MgZnO2 (Pmc21) with W on 6.25% of the Zn sites (1.3×10²¹ cm⁻³), ordered alloy, periodic array of neutral dopants, at the undoped r2SCAN lattice, site symmetry 1, no spin-orbit coupling by DFT (r2SCAN) (remark: not checked against measurements; another form is close in energy, and other methods may prefer it) → computed mean energy of the second-lowest majority-spin W d level in the gap (above the valence band edge) 2.44 eV, computed bottom of the second-lowest majority-spin W d level in the gap (above the valence band edge) 2.43 eV, computed top of the second-lowest majority-spin W d level in the gap (above the valence band edge) 2.46 eV, filling of the second-lowest majority-spin W d level in the gap 100 %, share on W of the second-lowest majority-spin W d level in the gap 67 %
W_Ge-doped rutile-type GeO2 (P42/mnm) at 4.17% Ge-site occupancy (1.5×10^21 cm^-3), neutral dopant superlattice, lattice fixed at the undoped r2SCAN value, D_2h site, without SOC by HSE06 on r²SCAN geometries (remark: not checked against measurements; another form is close in energy, and other methods may prefer it) → computed mean energy of the second-lowest majority-spin W d level in the gap (above the valence band edge) 3.02 eV, computed bottom of the second-lowest majority-spin W d level in the gap (above the valence band edge) 2.99 eV, computed top of the second-lowest majority-spin W d level in the gap (above the valence band edge) 3.06 eV, filling of the second-lowest majority-spin W d level in the gap 100 %, share on W of the second-lowest majority-spin W d level in the gap 70 %